First-principles data

Calculations on CoRu₂Ni₂ in I4mm, No. 107 with PBEsol yield a density of states within about 0.2 eV of the Fermi energy of 1.468 states/eV per atom, a spin polarization P close to the Fermi level of -7.77 % and a maximum site-projected spin moment of 0.902 μB.
With optB88-vdW, we obtain for Hf₃Cr₂C₂N₃ in R3m, No. 160 a density of states within about 0.2 eV of the Fermi energy of 0.432 states/eV per atom, a spin polarization P close to the Fermi level of 40.22 % and a maximum site-projected spin moment of 1.913 μB.
Calculations on Fe2Au6Ag in C2/m with LDA yield a magnetic moment per atom of 0.7 μ_B/atom.
With LDA, we obtain for cubic perovskite KNbO₃ (-1% uniaxial deformation along [001]) an energy difference ΔE with respect to the unstrained lattice of 1.711 meV/atom and a σ (uniaxial, tension positive) of -4.505 GPa.
Calculations on MgIn₃ in Pm3̄m, No. 221 with PBEsol yield a density of 6.399 g/cm^3, a mean nearest-neighbour (NN) spacing of 3.234 Å, a cell parameter a of 4.574 Å and a Mg-site bond length averaged over the 12 nearest neighbours of 3.234 Å. In experiments on it, a = 4.6 Å (L1_2 (AuCu3 type)).
With SevenNet-0 (machine-learned potential), we obtain for K₃NaAu₂Sb₂ in Pm, No. 6 a mean atomic volume of 33 Å³ per atom.
Calculations on Au₂AgSb in P4/mmm, No. 123 (fixed Pd₂AgSb cell) with PBEsol yield an elastic stiffness constant C44 of 61.45 GPa.
Calculations on Cr₂PdTe₆ in P3̄1m, No. 162 with r2SCAN yield a density of states within about 0.2 eV of the Fermi energy of 0.363 states/eV per atom, a spin polarization P close to the Fermi level of 25.12 % and a maximum site-projected spin moment of 2.757 μB.